First-principles data

BaTi2Se4 in P-1
functional: r²SCAN
max. atomic moment: 0.86 μB
saturation magnetic polarisation J_s: 0.13 T
abs((N_↑ − N_↓)/(N_↑ + N_↓)) at E_F: 100 %
energetic preference for ferromagnetism over the lowest-lying alternative ordering: 5 meV per magnetic atom

VO (vanadium(II) oxide) in P4₂/mmc, No. 131
functional: r²SCAN+U
max. atomic moment: 1.80 μB
saturation magnetic polarisation J_s: 0.00 T
energetic preference for ferromagnetism over the lowest-lying alternative ordering: -124.1 meV per magnetic atom